Crystal & Symmetry & Method & Remark & Result \\
\hline
GaNaOSe & P6_3/m & G0W0 with the Wannier-Mott model (from r2SCAN) & with the binding by the Wannier-Mott model & calculated optical energy gap from BSE on top of G0W0 4.38 eV \\
Ca4F7 & Immm & G0W0 with the Bethe-Salpeter equation (from r2SCAN) & - & calculated optical energy gap from BSE on top of G0W0 1.73 eV; lowest direct exciton energy (G0W0+BSE) 1.73 eV; calculated exciton binding energy Eb accounted for in the optical band gap 1.03 eV \\
inverse perovskite LiSrH3 & Pm-3m & G0W0 with the Bethe-Salpeter equation (from r2SCAN) & estimated for the indirect exciton, with the direct one at 4.93 eV & calculated optical energy gap from BSE on top of G0W0 3.73 eV \\
NbCs2O2N & Pnma & G0W0 with the Bethe-Salpeter equation (from r2SCAN) & - & calculated optical energy gap from BSE on top of G0W0 3.37 eV; lowest direct exciton energy (G0W0+BSE) 3.37 eV; calculated exciton binding energy Eb accounted for in the optical band gap 0.94 eV \\
KGeBrCl2 & Pnma & G0W0 with the Bethe-Salpeter equation (from r2SCAN) & - & calculated optical energy gap from BSE on top of G0W0 4.20 eV; lowest direct exciton energy (G0W0+BSE) 4.27 eV; calculated exciton binding energy Eb accounted for in the optical band gap 1.01 eV \\
Li2B7N5H8 & P1 & G0W0 with the Bethe-Salpeter equation (from r2SCAN) & - & calculated optical energy gap from BSE on top of G0W0 5.98 eV; lowest direct exciton energy (G0W0+BSE) 5.98 eV; calculated exciton binding energy Eb accounted for in the optical band gap 1.05 eV \\
HgNa2SiS4 & I-4 & G0W0 with the Bethe-Salpeter equation (from r2SCAN) & estimated for the indirect exciton, with the direct one at 3.66 eV & calculated optical energy gap from BSE on top of G0W0 3.41 eV \\
ZnNa4PCl3 & P6_3/mmc & G0W0 with the Wannier-Mott model (from r2SCAN) & with the binding by the Wannier-Mott model & calculated optical energy gap from BSE on top of G0W0 3.14 eV \\